Simulation summary

* AlH(hfac) adsorbed on Al/Cu-terminated θ-CuAl2(101), hfac: hexafluoroacetylacetonate: r²SCAN+rVV10//rev-vdW-DF2 (remark: the same calculation in rev-vdW-DF2 missed its lab check) formation energy referenced to solid Al and gas-phase H2O, CH4, HF and H2 7.23 eV
* In-on-P substitution close to the interface of a pseudomorphic In0.5Ga0.5As layer on InP(001), 8.1 Å into the InP from interface 1, at a site bonded to 4 In, Fermi level at the VBM of In0.5Ga0.5As, against tetragonal In and black P: DFT (r2SCAN) (remark: one site in one model; not checked against measurements) E_form(q = +1) 2.86 eV, E_form(q = 0) 2.82 eV, E_form(q = -1) 3.09 eV, E_form(q = -2) 3.78 eV
* oxygen interstitial (O_i) in amorphous In-Ga oxide with In:Ga = 1:2, at a site where it rests at charge 0 as a peroxide ion, with O bonded to Ga at 1.95 Å, In at 2.18 Å, and O bonded to In at 2.14 Å, In at 2.15 Å, Fermi level at the conduction band minimum, against ½O2: DFT (r2SCAN) (remark: a learned potential made the glass; not checked against measurements, and a related check on crystals missed; one site in one model; includes a lasting rearrangement of the glass) E_form, charge state -2 -1.32 eV
* adsorbed AlH(CH3) on RhAl(110) (mixed Al/Rh termination, CH3 precoverage 7.9 nm⁻²), 1.01 nm² cell: RPBE//rev-vdW-DF2 (remark: the same calculation in rev-vdW-DF2 missed its lab check on clean surfaces; the surface itself rearranges; the layer rearranges into a higher form than its reference, and a lower one may exist) E_f relative to Al(s) and CH4(g) 0.89 eV